{"formula": "amorphous InGaZnO4", "case": "In atom (bonded to 6 O; 3.19 Å from the defect) at an O vacancy (charge 0; the missing O was bonded to 1 In and 3 Zn; nearest metals In at 1.6 Å, Zn at 1.8 Å, Zn at 2.2 Å, Zn at 2.6 Å and In at 3.2 Å)", "xc": "r²SCAN", "remark": "such values missed their lab check, which had only other elements; a learned potential made the glass", "¹¹⁵In quadrupolar coupling constant C_Q [MHz]": -198, "asymmetry parameter of the nuclear quadrupole interaction": 0.75}